- (100)-oriented SrPdRuGe2 surface (I-4m2), 8.4 Å thick film: r2SCAN+SOC work function φ 3.92 eV
- DyAl3, (111) film, ~7 Å thick, outermost Dy replaced by La: HSE06 work function φ 3.02 eV
- NbPd8 (I4/mmm), (100) surface, 4.1 Å film: r²SCAN work function φ 4.62 eV
- (100)-oriented BaPdAlSi2 surface (I-4m2), 8.6 Å thick film: PBEsol+SOC work function φ 3.54 eV